{"compound": "MgAu6In", "space_group": "P-6m2", "method": "r2SCAN meta-GGA", "mass per unit volume [g/cm3]": 15.37, "average nearest-neighbor distance [Å]": 2.904, "unit-cell edge length a [Å]": 5.843, "c-axis lattice parameter [Å]": 4.828, "average nearest-neighbor distance at the 12-coordinate Au site [Å]": 2.934}
{"compound": "A15 V3Au", "system": "(001)-plane biaxial strain: -1.2%", "method": "r2SCAN meta-GGA", "mass per unit volume [g/cm3]": 10.42, "average nearest-neighbor distance [Å]": 2.461, "shortest V–neighbor distance in the first coordination shell [Å]": 2.363, "maximum first-shell bond length around vanadium [Å]": 2.978, "ε⊥ (normal to the (001) plane) [%]": 0.746}
{"compound": "In5AlN6", "space_group": "Cmmm", "method": "r2SCAN meta-GGA", "mass per unit volume [g/cm3]": 7.896, "average nearest-neighbor distance [Å]": 2.215, "unit-cell edge length a [Å]": 4.582, "b-axis lattice constant [Å]": 13.74, "c-axis lattice parameter [Å]": 4.576, "average nearest-neighbor distance at the 6-coordinate In site [Å]": 2.307}
{"compound": "CaCdCu", "space_group": "P4/nmm", "method": "r2SCAN meta-GGA", "mass per unit volume [g/cm3]": 5.230, "average nearest-neighbor distance [Å]": 2.857, "unit-cell edge length a [Å]": 4.339, "c-axis lattice parameter [Å]": 7.286, "average nearest-neighbor distance at the 8-coordinate Cd site [Å]": 2.897}